crystal, symmetry, system, measured, theory, remark, result
an adatom of Zr on free-standing monolayer 2H-WS2, -, -, -, rev-vdW-DF2, the same atoms are lower as another defect; such values missed their lab check, transition level above valence band (+1/0) 1.00 eV; transition level below conduction band (+1/0) 0.86 eV; transition level relative to the vacuum level (+1/0) -4.93 eV; transition level above valence band (0/-1) 2.06 eV; transition level below conduction band (0/-1) -0.19 eV; transition level relative to the vacuum level (0/-1) -3.87 eV
hexagonal GeO2, -, substitutional Ta impurity at the Ge site (Ta_{Ge}), -, r2SCAN with HSE06 band edges, "spin-orbit coupling matters here, and is left out; less sure for a partly filled d or f shell; the host's gap may be too narrow; this method missed its lab check", transition level above valence band (+1/-1) 4.74 eV; transition level below conduction band (+1/-1) 0.74 eV
single Al adatom on a freestanding 1T-PtSe2 monolayer, -, -, -, HSE06, depends on the cell's size; the same atoms are lower as another defect; such values missed their lab check, transition level above valence band (+1/0) 0.63 eV; transition level below conduction band (+1/0) 1.35 eV; transition level relative to the vacuum level (+1/0) -5.51 eV; transition level above valence band (0/-1) 1.68 eV; transition level below conduction band (0/-1) 0.30 eV; transition level relative to the vacuum level (0/-1) -4.46 eV
cubic Y2O3, Ia-3, C on O's site, -, r2SCAN with HSE06 band edges, the host's gap may be too narrow, transition level above valence band (+2/0) 2.97 eV; transition level below conduction band (+2/0) 2.69 eV; transition level above valence band (0/-1) 3.42 eV; transition level below conduction band (0/-1) 2.23 eV; transition level above valence band (-1/-2) 4.20 eV; transition level below conduction band (-1/-2) 1.45 eV
Ge substitutional at the Mo site of freestanding single-layer 2H-MoS2, -, -, -, r2SCAN+rVV10, such values missed their lab check, transition level above valence band (-1/-2) 1.82 eV; transition level below conduction band (-1/-2) -0.05 eV; transition level relative to the vacuum level (-1/-2) -4.34 eV
tetragonal rutile SnO2, -, substitutional Se impurity at the O site (Se_{O}), -, r2SCAN with HSE06 band edges, an unsure finite-size correction; the host's gap may be too narrow, transition level above valence band (+6/+4) 0.74 eV; transition level below conduction band (+6/+4) 2.11 eV
B-Nb2O5, "C2/c, No. 15", Cu interstitial (Cu_{i}), -, HSE06, a lower state may be missing; a less sure level; may be too deep; less sure for a partly filled d or f shell; the host's gap is unsure; this method missed its lab check, transition level above valence band (+1/0) 4.06 eV; transition level below conduction band (+1/0) 0.11 eV
BN, F-43m, Cl on N's site, -, DD-RSH-CAM, a charge may not be stable, transition level above valence band (0/-1) 6.01 eV; transition level below conduction band (0/-1) 0.53 eV; transition level above valence band (-1/-2) 6.07 eV; transition level below conduction band (-1/-2) 0.47 eV
α-GaN, -, "complex formed by a substitutional Ca impurity at the Ga site and a H interstitial (Ca_{Ga}–H_{i}), net spin moment: 1 μB for charge +1, 0 μB for charge 0", -, HSE06, -, transition level above valence band (+1/0) 0.04 eV; transition level below conduction band (+1/0) 3.17 eV
zincblende Ge0.5Si0.5, -, substitutional Cu impurity at the Si site (Cu_{Si}), -, G0W0@r2SCAN + r2SCAN relaxation energies, may be too deep; less sure for a partly filled d or f shell; a charge may not be stable; not converged with the cell's size; not checked against measurements, transition level above valence band (-1/-2) 1.08 eV
4H-SiC, -, "substitutional W impurity at the Si site (W_{Si}), lowest-energy configuration for each charge state", "SiC (4H, P63mc): defect level below the conduction band = 1.45 eV (for W, deep donor (+/0), approximate optical photoionization threshold, photo-induced absorption threshold)", r2SCAN, not checked against measurements, transition level above valence band (+1/0) 1.31 eV; pressure coefficient of the transition level's height above the valence band (+1/0) 8 meV/GPa; pressure coefficient of the transition level's depth below the conduction band (+1/0) -6 meV/GPa
rhombohedral YOF, "R-3m, No. 166", W interstitial (W_{i}), -, HSE06, "a lower state may be missing; spin-orbit coupling matters here, and is left out; less sure for a partly filled d or f shell; the host's gap may be too narrow; this method missed its lab check", transition level above valence band (+1/0) 5.55 eV; transition level below conduction band (+1/0) 1.08 eV
Co substitutional at the W site of freestanding single-layer 2H-WSe2, -, -, -, rev-vdW-DF2, such values missed their lab check, transition level above valence band (+1/0) 0.25 eV; transition level below conduction band (+1/0) 1.34 eV; transition level relative to the vacuum level (+1/0) -5.06 eV; transition level above valence band (0/-1) 1.26 eV; transition level below conduction band (0/-1) 0.34 eV; transition level relative to the vacuum level (0/-1) -4.05 eV
rutile MgF2, P42/mnm, Sn on Mg's site, -, G0W0@r2SCAN + r2SCAN relaxation energies, an unsure finite-size correction; a charge may not be stable; the host's gap may be too narrow; not converged with the cell's size; not checked against measurements, transition level above valence band (+2/+1) 6.00 eV
alpha-quartz SiO2, -, "substitutional Al impurity at the Si site (Al_{Si}), net spin moment: 2 μB for charge +1, 1 μB for charge 0", -, r2SCAN, one charge would lose its carrier to a band; depends on the cell's size; this method missed its lab check, transition level above valence band (+1/0) -0.20 eV; transition level below conduction band (+1/0) 6.80 eV
monoclinic HfO2, P21/c, "P on Hf's site, net spin 0 μB at charge +1 and 1 μB at charge 0, in a metastable form at charge 0", -, r2SCAN, one charge is never the lowest (negative U); this method missed its lab check, transition level above valence band (+1/0) 4.32 eV; transition level below conduction band (+1/0) 0.26 eV